crystal  symmetry  system  experimental value  theory  remark  result
ordered In<sub>0.75</sub>Al<sub>0.25</sub>N  P-43m, No. 215  -1% biaxial strain in the (001) plane  -  r²SCAN  -  density 6.322 g/cm3; nearest-neighbor distance averaged over all atoms 2.003 Å; shortest Al–X distance (X in the first shell) 1.911 Å; d<sub>max</sub> from Al to its first coordination shell 1.911 Å; perpendicular strain ε<sub>⊥</sub> along the (001) normal 1.228 %
TiSb2  I4/mmm  -  -  r²SCAN  -  density 7.557 g/cm3; nearest-neighbor distance averaged over all atoms 2.945 Å; a-axis length 3.664 Å; cell length c 9.537 Å; Ti-site bond length averaged over the 10 nearest neighbours 3.042 Å
Ca2SbN3  C2/c  -  -  HSE  -  density 4.271 g/cm3; nearest-neighbor distance averaged over all atoms 2.134 Å; a-axis length 10.44 Å; cell length b 6.833 Å; cell length c 6.023 Å; ∠(a, c) of the conventional cell 118.0 degrees
V<sub>2</sub>Cu<sub>3</sub>Pd<sub>3</sub>  C222, No. 21  -  -  r²SCAN  not the ground state  density 9.443 g/cm3; nearest-neighbor distance averaged over all atoms 2.642 Å; a-axis length 5.355 Å; cell length b 7.499 Å; cell length c 5.359 Å; mean interatomic distance between palladium and its 12 nearest neighbouring atoms 2.671 Å
ZnPtPd<sub>2</sub>  P4/mmm, No. 123  -  -  r²SCAN  -  density 13.46 g/cm3; nearest-neighbor distance averaged over all atoms 2.738 Å; a-axis length 3.872 Å; cell length c 3.894 Å; Zn-site bond length averaged over the 12 nearest neighbours 2.743 Å
Ca<sub>3</sub>MgAg<sub>5</sub>La<sub>3</sub>  Imm2, No. 44  -  -  GGA-PBEsol  -  density 5.882 g/cm3; nearest-neighbor distance averaged over all atoms 3.176 Å; a-axis length 5.255 Å; cell length b 15.79 Å; cell length c 7.491 Å; mean interatomic distance between magnesium and its 8 nearest neighbouring atoms 3.291 Å
Ag<sub>2</sub>HgSiSe<sub>4</sub>  Pmn2<sub>1</sub>, No. 31  -  -  r²SCAN  -  density 6.115 g/cm3; nearest-neighbor distance averaged over all atoms 2.414 Å; a-axis length 8.098 Å; cell length b 7.336 Å; cell length c 6.951 Å; mean distance between the Se site and its first-shell neighbors 2.291 Å
Ag<sub>2</sub>Au<sub>2</sub>Sn  Cm, No. 8  -  -  r²SCAN  -  density 13.03 g/cm3; nearest-neighbor distance averaged over all atoms 2.871 Å; a-axis length 9.249 Å; cell length b 4.296 Å; cell length c 6.498 Å; ∠(a, c) of the conventional cell 134.0 degrees
fluorite ceria  -  +0.75% uniaxial strain along [001]  unstrained CeO2 (cubic, Fm-3m): density 7.13 g/cm³ (polycrystal, 294 K)  r²SCAN  -  density 7.091 g/cm3; nearest-neighbor distance averaged over all atoms 2.357 Å; shortest Ce–X distance (X in the first shell) 2.357 Å; d<sub>max</sub> from Ce to its first coordination shell 2.357 Å; average transverse strain -0.167 %
cubic perovskite rubidium magnesium chloride  -  +0.5% biaxial strain in the (110) plane  unstrained RbMgCl3 (6H, P63/mmc): density 2.77 g/cm³ (single crystal)  r²SCAN  -  density 2.842 g/cm3; nearest-neighbor distance averaged over all atoms 2.712 Å; shortest Rb–X distance (X in the first shell) 3.528 Å; d<sub>max</sub> from Rb to its first coordination shell 3.557 Å; perpendicular strain ε<sub>⊥</sub> along the (110) normal -0.321 %
Al4SnO8  C2/m  -  -  r²SCAN  -  density 4.293 g/cm3; nearest-neighbor distance averaged over all atoms 1.821 Å; a-axis length 11.66 Å; cell length b 2.998 Å; cell length c 9.366 Å; ∠(a, c) of the conventional cell 123.1 degrees
TiVB4  P6/mmm  2 + 2 superlattice  -  r²SCAN  -  density 4.841 g/cm3; nearest-neighbor distance averaged over all atoms 1.930 Å; a-axis length 3.007 Å; cell length c 12.44 Å; mean interatomic distance between titanium and its 12 nearest neighbouring atoms 2.364 Å; mean interatomic distance between vanadium and its 12 nearest neighbouring atoms 2.298 Å